CaCoN (P42/mmc), j: 0.3, double counting: fixed, bands: pbesol, kelvin: 600 by PBEsol+DMFT at 600 K with J = 0.3 eV and a fixed double counting -> magnetic ions' share of the states at the poorer edge of the gap by DMFT, taken as 0 if there is no gap or a wide band sets it 0.00 %